a-Ga2O3, Ga atom (neighbours O at 1.88, 1.95 and 1.98 Å; nearest metal Ga at 3.16 Å; 1.7 Å from the defect) with the most spin in its sphere at an O vacancy holding one H (charge 0; as H on metal; the missing O was bonded to 3 Ga; nearest metals Ga at 1.7 Å, Ga at 2.5 Å, Ga at 2.7 Å, Ga at 3.2 Å and Ga at 3.7 Å) by HSE06 on r2SCAN geometries (remark: not checked against measurements; a learned potential made the glass; this method's Ga and In couplings were 30 to 70% too small in two measured radicals; the isotropic part lacks core polarization; this form is never the stable one in HSE06) -> isotropic ⁶⁹Ga hyperfine interaction A_iso 4952 MHz, principal value of A(⁶⁹Ga) with the smallest magnitude 4875 MHz, intermediate-magnitude ⁶⁹Ga A-tensor principal component 4875 MHz, ⁶⁹Ga hyperfine principal value (largest in magnitude) 5105 MHz
amorphous ternary oxide containing gallium and zinc in a mole ratio of 1 to 2, Ga atom (neighbours O at 1.84, 1.87 and 1.89 Å; nearest metal Zn at 2.57 Å; 2.09 Å from the defect) with the most spin in its sphere at an O vacancy (charge +1; the missing O was bonded to 2 Ga and 1 Zn; nearest metals Zn at 1.4 Å, Ga at 2.1 Å, Ga at 2.5 Å, Ga at 2.7 Å and Ga at 3.3 Å) by r2SCAN (remark: not checked against measurements; a learned potential made the glass; this method's Ga and In couplings were 30 to 70% too small in two measured radicals; the isotropic part lacks core polarization; this form is never the stable one in HSE06) -> isotropic ⁶⁹Ga hyperfine interaction A_iso 1821 MHz, principal value of A(⁶⁹Ga) with the smallest magnitude 1745 MHz, intermediate-magnitude ⁶⁹Ga A-tensor principal component 1746 MHz, ⁶⁹Ga hyperfine principal value (largest in magnitude) 1972 MHz
amorphous ternary oxide containing gallium and zinc in a mole ratio of 2 to 1, Ga atom (neighbours O at 1.82, 1.86 and 1.87 Å; nearest metal Ga at 2.80 Å; 1.78 Å from the defect) at an O vacancy with one H 3.6 Å away (charge 0; as H on metal; the missing O was bonded to 2 Ga and 1 Zn; the metals nearest to the vacant site are Ga at 1.6 Å, Ga at 1.8 Å, Zn at 2.1 Å, Ga at 3.2 Å and Ga at 3.3 Å) by LAK on r2SCAN geometries (remark: not checked against measurements; a learned potential made the glass; the isotropic part lacks core polarization; this form is never the stable one in HSE06) -> isotropic ⁶⁹Ga hyperfine interaction A_iso 781 MHz, principal value of A(⁶⁹Ga) with the smallest magnitude 725 MHz, intermediate-magnitude ⁶⁹Ga A-tensor principal component 727 MHz, ⁶⁹Ga hyperfine principal value (largest in magnitude) 892 MHz
amorphous indium gallium zinc oxide with an atomic ratio of In:Ga:Zn = 1:3:6, Ga atom (neighbours O at 1.81, 1.84, 1.87 and 1.87 Å; nearest metal Zn at 2.84 Å; 4.39 Å from the defect) at an O vacancy holding one H (charge 0; as H on metal; the missing O was bonded to 1 In, 1 Ga and 1 Zn; nearest metals Ga at 2.1 Å, Zn at 2.2 Å, In at 2.2 Å, Zn at 3.3 Å and Zn at 3.5 Å) by LAK on r2SCAN geometries (remark: not checked against measurements; a learned potential made the glass; it may ionize in a larger cell; the isotropic part lacks core polarization; this form is never the stable one in HSE06) -> isotropic ⁶⁹Ga hyperfine interaction A_iso 75.5 MHz, principal value of A(⁶⁹Ga) with the smallest magnitude 72.6 MHz, intermediate-magnitude ⁶⁹Ga A-tensor principal component 72.9 MHz, ⁶⁹Ga hyperfine principal value (largest in magnitude) 80.9 MHz
amorphous indium gallium zinc oxide with an atomic ratio of In:Ga:Zn = 1:3:2, Ga atom (neighbours O at 1.86, 1.88 and 2.01 Å; nearest metal Zn at 2.61 Å; 2.84 Å from the defect) with the most spin in its sphere at an O vacancy holding one H (charge 0; as H on metal; the missing O was bonded to 1 In and 2 Ga; nearest metals Ga at 1.7 Å, In at 2.2 Å, Ga at 2.8 Å, Ga at 2.8 Å and Ga at 3.3 Å) by LAK on r2SCAN geometries (remark: not checked against measurements; a learned potential made the glass; the isotropic part lacks core polarization; this form is never the stable one in HSE06) -> isotropic ⁶⁹Ga hyperfine interaction A_iso 3618 MHz, principal value of A(⁶⁹Ga) with the smallest magnitude 3538 MHz, intermediate-magnitude ⁶⁹Ga A-tensor principal component 3540 MHz, ⁶⁹Ga hyperfine principal value (largest in magnitude) 3776 MHz
amorphous ternary oxide containing gallium and zinc in a mole ratio of 5 to 1, Ga atom (neighbours O at 1.83, 1.87, 1.90 and 1.99 Å; nearest metal Ga at 2.92 Å; 2.13 Å from the defect) at an O vacancy (charge +1; the missing O was bonded to 3 Ga; nearest metals Ga at 1.9 Å, Ga at 2.1 Å, Ga at 2.9 Å, Ga at 3.0 Å and Zn at 3.5 Å) by r2SCAN (remark: not checked against measurements; a learned potential made the glass; this method's Ga and In couplings were 30 to 70% too small in two measured radicals; the isotropic part lacks core polarization; this form is never the stable one in HSE06) -> isotropic ⁶⁹Ga hyperfine interaction A_iso 289 MHz, principal value of A(⁶⁹Ga) with the smallest magnitude 270 MHz, intermediate-magnitude ⁶⁹Ga A-tensor principal component 272 MHz, ⁶⁹Ga hyperfine principal value (largest in magnitude) 325 MHz
amorphous indium gallium zinc oxide with an atomic ratio of In:Ga:Zn = 2:1:1, Ga atom (neighbours O at 1.83, 1.83 and 1.91 Å; nearest metal In at 2.97 Å; 1.81 Å from the defect) with the most spin in its sphere at an O vacancy with one H 3.2 Å away (charge 0; as H on metal; the missing O was bonded to 2 Ga and 1 Zn; the metals nearest to the vacant site are Ga at 1.8 Å, In at 1.9 Å, Zn at 1.9 Å, Ga at 3.2 Å and Ga at 3.3 Å) by LAK on r2SCAN geometries (remark: not checked against measurements; a learned potential made the glass; the isotropic part lacks core polarization; this form is never the stable one in HSE06) -> isotropic ⁶⁹Ga hyperfine interaction A_iso 1734 MHz, principal value of A(⁶⁹Ga) with the smallest magnitude 1663 MHz, intermediate-magnitude ⁶⁹Ga A-tensor principal component 1664 MHz, ⁶⁹Ga hyperfine principal value (largest in magnitude) 1875 MHz
amorphous ternary oxide containing indium and gallium in a mole ratio of 1 to 1, Ga atom (neighbours O at 1.79, 1.83 and 1.84 Å; nearest metal Ga at 2.75 Å; 2.03 Å from the defect) at an O vacancy holding one H (charge 0; as H on metal; the missing O was bonded to 1 In and 2 Ga; nearest metals Ga at 2.0 Å, Ga at 2.3 Å, In at 2.4 Å, In at 2.7 Å and In at 3.5 Å) by r2SCAN (remark: not checked against measurements; a learned potential made the glass; this method's Ga and In couplings were 30 to 70% too small in two measured radicals; the isotropic part lacks core polarization; this form is never the stable one in HSE06) -> isotropic ⁶⁹Ga hyperfine interaction A_iso 663 MHz, principal value of A(⁶⁹Ga) with the smallest magnitude 608 MHz, intermediate-magnitude ⁶⁹Ga A-tensor principal component 616 MHz, ⁶⁹Ga hyperfine principal value (largest in magnitude) 764 MHz
a-InGaZnO4 model prepared by cooling at 3 K/ps, Ga atom (neighbours O at 1.79, 1.84 and 1.84 Å; nearest metal Ga at 3.01 Å; 2.02 Å from the defect) with the most spin in its sphere at an O vacancy holding one H (charge 0; as H on metal; the missing O was bonded to 1 In, 1 Ga and 2 Zn; nearest metals Ga at 2.0 Å, In at 2.1 Å, Zn at 2.1 Å, Ga at 2.9 Å and Zn at 3.3 Å) by LAK on r2SCAN geometries (remark: not checked against measurements; a learned potential made the glass; the isotropic part lacks core polarization; this form is never the stable one in HSE06) -> isotropic ⁶⁹Ga hyperfine interaction A_iso 1267 MHz, principal value of A(⁶⁹Ga) with the smallest magnitude 1202 MHz, intermediate-magnitude ⁶⁹Ga A-tensor principal component 1203 MHz, ⁶⁹Ga hyperfine principal value (largest in magnitude) 1396 MHz
amorphous ternary oxide containing gallium and zinc in a mole ratio of 1 to 5, Ga atom (neighbours O at 1.82, 1.86 and 1.93 Å; nearest metal Zn at 2.57 Å; 1.89 Å from the defect) with the most spin in its sphere at an O vacancy holding one H (charge 0; as H on metal; the missing O was bonded to 1 Ga and 2 Zn; nearest metals Zn at 1.6 Å, Ga at 1.9 Å, Zn at 1.9 Å, Zn at 3.1 Å and Zn at 3.5 Å) by LAK on r2SCAN geometries (remark: not checked against measurements; a learned potential made the glass; it may ionize in a larger cell; the isotropic part lacks core polarization; this form is never the stable one in HSE06) -> isotropic ⁶⁹Ga hyperfine interaction A_iso 2174 MHz, principal value of A(⁶⁹Ga) with the smallest magnitude 2092 MHz, intermediate-magnitude ⁶⁹Ga A-tensor principal component 2095 MHz, ⁶⁹Ga hyperfine principal value (largest in magnitude) 2335 MHz
amorphous ternary oxide containing indium and gallium in a mole ratio of 1 to 5, Ga atom (neighbours O at 1.84, 1.85, 1.87 and 1.87 Å; nearest metal Ga at 3.04 Å; 4.63 Å from the defect) at an O vacancy (charge +1; the missing O was bonded to 1 In and 2 Ga; nearest metals In at 2.1 Å, Ga at 2.2 Å, Ga at 2.4 Å, Ga at 2.8 Å and Ga at 2.8 Å) by LAK on r2SCAN geometries (remark: not checked against measurements; a learned potential made the glass; the isotropic part lacks core polarization; this form is never the stable one in HSE06) -> isotropic ⁶⁹Ga hyperfine interaction A_iso 96.0 MHz, principal value of A(⁶⁹Ga) with the smallest magnitude 92.0 MHz, intermediate-magnitude ⁶⁹Ga A-tensor principal component 93.0 MHz, ⁶⁹Ga hyperfine principal value (largest in magnitude) 104 MHz